Calculated properties

When ZnGeP2 (ZGP) (#115) ((001) biaxial strain, ε∥ = +3%, ε⊥ = 0) is calculated with PET-MAD-S 1.6 (machine-learned potential), the E(ε) − E(0) is 18.40 meV atom⁻¹ and the mean biaxial stress (tension positive) is 4.669 GPa.
When Pd2La2Ge (#71) is calculated with PBEsol+DMFT, the maximum long-time d-shell magnetic moment in the paramagnetic phase is 0.000 μB, the largest instantaneous d-electron local moment is 0.750 μB and the quasiparticle mass enhancement is 1.008.
When PtCaGe (#194) is calculated with r2SCAN, the cell length a is 4.259 angstrom, the length of lattice vector c is 8.119 angstrom, the crystal density is 8.015 g/cm^3 and the mean distance to the closest neighbouring atom is 2.702 angstrom.
When GaAlSb2 (Pmm2) is calculated with PBEsol, the formation energy is -0.12 eV/atom.
We ran WC on V3W2 (Fmmm) and found that its D(E) averaged from about 0.4 eV below to about 0.4 eV above EF is 1.061 states/eV per atom.
We ran PBEsol on SrY2O4 (strontium yttrate) (#63) and found that its softest optical mode frequency at q = 0 (negative if unstable) is 51.95 cm^-1, its average ε∞ is 4.193, its average κL at 300 K is 7.693 W m⁻¹ K⁻¹, its Tr(κL)/3 at 300 K with zero isotopic mass variance is 7.706 W m⁻¹ K⁻¹ and its directionally averaged long-wavelength refractive index is 2.048. In experiments on SrY2O4 (Pnma), the thermal conductivity is 7.6 W/(m K) (polycrystal, 300 K, 98.8% dense, laser flash).
When GaAl2Zn6V3 (#12) (biaxially strained by -1.5% in the (001) plane) is calculated with HSE06, the D(E) averaged from about 0.4 eV below to about 0.4 eV above EF is 0.229 states/eV per atom, the E(ε) − E(0) is 5.620 meV atom⁻¹ and the mean biaxial stress (tension positive) is -4.536 GPa.
We ran rSCAN on SnAl3Ba2 (#25) and found that its D(E) averaged from about 0.2 eV below to about 0.2 eV above EF is 0.462 states/eV per atom.
When Ca4P2HI (#166) is calculated with PBEsol, the theoretical band gap is 1.50 eV.
We ran r2SCAN on HgCdSeTe (#187) and found that its electron effective mass is 0.15 m_0.
When MoTiCN (#99) is calculated with HSEsol+SOC, the mean atomic volume is 9.6 Å3/atom.
We ran r2SCAN on ordered Ge0.2Sn0.8S (#166) and found that its crystal density is 4.999 g/cm^3, its mean distance to the closest neighbouring atom is 2.852 angstrom, its cell length a is 4.046 angstrom, its length of lattice vector c is 49.75 angstrom and its avg. NN distance at the Ge site (6 neighbors) is 2.766 angstrom.
We ran HSE06 on Ga4InP3As2 (#160) (+1% uniaxial deformation along [11-20]) and found that its theoretical smallest valence-to-conduction band gap at the same k-point is 1.528 eV, its E(ε) − E(0) is 0.846 meV atom⁻¹ and its stress along the uniaxial loading direction (positive for tension) is 1.204 GPa.
When Sc3As2S (#164) is calculated with HSE06, the theoretical band gap is 0.00 eV.
We ran PBEsol on CuNiAs (#216) (remark: doubtful) and found that its resistivity ρ at 300 K is 29.0 uOhm cm.
When Au3Rb2KCs3Br3 (#8) is calculated with r2SCAN, the mean atomic volume is 44.2 Å3/atom.
We ran r2SCAN on Re3CuV4As4 (#107) (remark: doubtful: the cell and its end members may not have kept one structure) and found that its enthalpy of mixing ΔH_mix from the P4/nmm end members VCuAs and VReAs is -19.87 meV atom⁻¹.
When SrBaGe (#216) is calculated with vdW-DF2, the softest optical mode frequency at q = 0 (negative if unstable) is 93.06 cm^-1.
We ran DSH on MgCd7Te8 (P3m1) and found that its theoretical band gap is 2.13 eV.
When MgV5 (#65) is calculated with PBEsol, the mean atomic volume is 13.9 Å3/atom.
We ran EAM (force field) on Ti2CuCo (#44) and found that its softest optical mode frequency at q = 0 (negative if unstable) is 40.73 cm^-1.
When ordered Zr0.5Ti0.5O2 (#5) (biaxially strained by +3% in the (001) plane) is calculated with PBEsol, the softest optical mode frequency at q = 0 (negative if unstable) is 140.5 cm^-1.
We ran r2SCAN on V5Zr (#65) and found that its mean atomic volume is 14.8 Å3/atom.
When GaB2P3 (#156) is calculated with HSE06, the theoretical smallest valence-to-conduction band gap at the same k-point is 2.099 eV.
When Zn2PtSrSi (#107) is calculated with PBEsol, the ρλ perpendicular to the c-axis is 17.83 10⁻¹⁶ Ω m², the ρλ along the c-axis is 13.15 10⁻¹⁶ Ω m², the polycrystalline Poisson's ratio ν (Hill average) is 0.321, the longitudinal acoustic velocity (polycrystalline average) is 4.154 km s⁻¹, the transverse acoustic velocity vT in polycrystalline form is 2.134 km s⁻¹ and the Debye characteristic temperature from elastic data is 267.4 K.
We ran MS2 on GaNi2Zn (#225) and found that its mean atomic volume is 11.6 Å3/atom.
When CsRbLi3Br5 (Cm) is calculated with r2SCAN (remark: without LO-TO splitting), the maximum zone-center phonon frequency (no LO-TO splitting) is 343 cm^-1.
We ran SCAN on GeSiC3 (#166) (remark: doubtful: it includes the strain energy of another functional's geometry) and found that its formation energy is 0.45 eV/atom.
When Hg5S3SeTe (#160) (using the Cd5S3SeTe cell parameters) is calculated with r2SCAN (remark: without LO-TO splitting), the maximum zone-center phonon frequency (no LO-TO splitting) is 279 cm^-1.
When HfNa2Br2I4 (#12) is calculated with PBEsol (remark: without LO-TO splitting), the maximum zone-center phonon frequency (no LO-TO splitting) is 190 cm^-1.
We ran r2SCAN on Ba2CaB2O6 (C2/m) and found that its average nearest-neighbor distance around Ba (CN = 13) is 2.964 angstrom.
We ran r2SCAN+rVV10 on ScTlSnBr6 (P312) and found that its directional harmonic mean hole mass ⟨1/mh*⟩⁻¹ is 2.049 m_0.